DFT results

Q: What does rVV10 give for monoclinic TaNbVWTe₈ (Cm) (ε_biax = +4.5% in the (100) plane)?
A: The N(E) within ~0.4 eV of EF is 0.640 states/eV per atom, the spin polarization near EF is -8.37 %, the maximum local spin moment is 1.405 Bohr magnetons, the strain-induced change in total energy is 36.17 meV per atom and the average in-plane stress (tensile positive) is 4.478 GPa.

Q: What does r2SCAN meta-GGA give for Mn2Fe2Pt4Ni5 (Cm)?
A: The N(E) within ~0.4 eV of EF is 0.579 states/eV per atom, the spin polarization near EF is -42.95 % and the maximum local spin moment is 3.818 Bohr magnetons.

Q: What does optB88-vdW give for orthorhombic Lu₂Zn₃Si (Fmmm) (using the Sc₂Zn₃Si cell parameters)?
A: The N(E) within ~0.4 eV of EF is 0.472 states/eV per atom.

Q: What does OFR2 give for Ag2Al (Immm)?
A: The N(E) within ~0.4 eV of EF is 0.246 states/eV per atom.

Q: What does rev-vdW-DF2 give for Ti2Se3Te (P-6m2) (+2.4% uniaxial strain along [0001], other dimensions held)?
A: The N(E) within ~0.4 eV of EF is 0.675 states/eV per atom, the strain-induced change in total energy is 1.176 meV per atom and the uniaxial tensile stress (negative in compression) is 0.857 GPa.

Q: What does r2SCAN meta-GGA give for monoclinic ZrTi₆C₂N₅ (Cm) (-2% strain applied along the [010] axis)?
A: The N(E) within ~0.4 eV of EF is 0.327 states/eV per atom, the strain-induced change in total energy is 7.252 meV per atom and the uniaxial tensile stress (negative in compression) is -11.97 GPa.

Task: estimate the GGA-PBEsol result for Au15AgSn4 (P4/mmm).
Answer: N(E) within ~0.4 eV of EF 0.357 states/eV per atom, modulus of rigidity (Hill average) 5.09 GPa, Hill-averaged Young's modulus 15.08 GPa, second-order elastic constant C11 146.5 GPa, second-order elastic constant C12 122.4 GPa and second-order elastic constant C13 128.6 GPa

Task: estimate the r2SCAN meta-GGA result for trigonal Fe₂Co₃Ga (P3̄m1).
Answer: N(E) within ~0.4 eV of EF 0.273 states/eV per atom, spin polarization near EF 14.93 % and maximum local spin moment 2.977 Bohr magnetons